Simulation summary

revTPSS run on W2MoTe4Se2, sheet finished: E_f = -0.30 eV atom⁻¹
RPBE run on Ga4AlP5 (space group I-4m2) (remark: doubtful: it includes the strain energy of another functional's geometry) finished: E_f = -0.46 eV atom⁻¹
PBE run on hexagonal N1 Zr1 (space group P6₃/mmc) finished: E_f = -1.68 eV atom⁻¹ [observed: N1 Zr1 (Fm-3m): formation enthalpy = -87 kcal/mol (298 K)]
LDA run on monoclinic Mo1 Se1 Te1 (space group Cm) (remark: doubtful: it includes the strain energy of another functional's geometry) finished: E_f = -0.49 eV atom⁻¹
LDA run on rhombohedral Bi1 Sb1 Sn1 Te4 (space group R3m), 2D sheet, 1 ML finished: E_f = -0.16 eV atom⁻¹
PBE+D3(BJ) run on monoclinic Sb1 Se4 V1 (space group P2/m) finished: E_f = -0.39 eV atom⁻¹
PBE+D4 run on rhombohedral Bi1 Na1 O6 Sr3 (space group R3̄c) finished: E_f = -2.22 eV atom⁻¹
PBE+D3(BJ) run on rhombohedral Pb1 Se1 Te1 Zn1 (space group R3m), 2D sheet, 1 ML finished: E_f = -0.16 eV atom⁻¹
PBEsol run on monoclinic Nb1 O5 Ta1 (space group P2/m) finished: E_f = -2.71 eV atom⁻¹
PBE run on AlTaO4 (space group Cmc21) (remark: doubtful: it includes the strain energy of another functional's geometry) finished: E_f = -2.72 eV atom⁻¹
PBEsol run on Sr2OS (space group R-3m) finished: E_f = -2.41 eV atom⁻¹
r²SCAN run on monoclinic ordered Hf₀.₅Ti₀.₅N (space group P2/m) (remark: doubtful: it includes the strain energy of another functional's geometry) finished: E_f = -1.97 eV atom⁻¹
r2SCAN+D3(BJ)-ATM run on rhombohedral ordered Mg₁.₅Zn₀.₅Sn₀.₅Si₀.₅O₄ (space group R3m) finished: E_f = -2.54 eV atom⁻¹
PBEsol run on InAl3GaSb5 (space group Pm) finished: E_f = -0.09 eV atom⁻¹
revPBE run on Ba2TiPbO6 (space group P4mm) (remark: doubtful: it includes the strain energy of another functional's geometry) finished: E_f = -2.21 eV atom⁻¹
MACE-MPA-0 (machine-learned potential) run on monoclinic C2 Ca1 Cd1 O6 (space group P2₁/c) finished: E_f = -1.97 eV atom⁻¹